According to r2SCAN on HSE06 geometries, a Si-on-Hf antisite defect adjacent to a F dopant on an O site (Si_Hf–F_O) in hafnon (hafnium(IV) silicate) (charge 0, spin 1/2, about C1 symmetry, nucleus: Hf with 8 O at 2.05 to 2.30 Å, 3.17 Å from the atom with the most spin) (remark: the isotropic part lacks core polarization) has an A_iso(¹⁷⁷Hf) of 2.06 MHz and a ¹⁷⁷Hf anisotropic hyperfine parameter b (A∥ = a + 2b) of 0.17 MHz.

According to rev-vdW-DF2//r2SCAN+rVV10, the etch step (*N)2(*NH)SiF + HF(g) + HF(g) → (*N)2SiF2···*NH2 + HF(g) (HF adding across the Si-N back bond (to *NH), with a second HF as the proton's relay) on amorphous Si3N4 surface bearing 4.3 fluorine atoms and 4.3 NH groups per square nanometer (at the Si that starts bonded to F at 1.59, N at 1.69, N at 1.80 and N at 1.84 Å, 1.16 nm² cell) (remark: not checked against measurements; one patch of a glass that a learned potential made; one site of one small amorphous model; the surface is metastable, as it has a lower form) has a ΔE_ads of the co-adsorbed reactant pair (negative if favorable) of -1.09 eV.

According to B3LYP-D4/C-PCM, the second intermediate along the aqueous H2O2 oxidation pathway of the Ga-P bond in Ga(OH)2(H2O)-PH2, a model cluster for GaP (1 further explicit water, etchant at 1 mol/L, multistep oxidation; at this point: with the bond whole and a new group other than water on the metal) has a Ga-P bond distance (bond to the leaving group) of 2.671 angstrom.

At the transition-state theory with Eckart tunneling on ωB97M-V//ωB97X-D3(BJ) level, the bimolecular gas-phase exchange HfF4 + SiH(CH3)3 → HfHF3 + SiF(CH3)3 (remark: not checked against measurements) shows a base-10 logarithm of the high-pressure-limit probability of reaction per collision at 100 °C of -15.5, a base-10 logarithm of the high-pressure-limit probability of reaction per collision at 200 °C of -13.3, a base-10 logarithm of the high-pressure-limit probability of reaction per collision at 300 °C of -11.9 and a base-10 logarithm of the high-pressure-limit probability of reaction per collision at 400 °C of -10.9.